Computed values

- WMoS2Se2 (Cm), two-dimensional crystal, 3L: r2SCAN+D3(BJ) (remark: doubtful) me* 0.48 m_e
- aluminum gallium nitride (Al3GaN4) (Cm): PBEsol me* 0.26 m_e
- TiSiO4 (Pmc21): SCAN (remark: doubtful) me* 2.48 m_e
- BaSrHfTiO6 (F-43m): PBEsol me* 0.63 m_e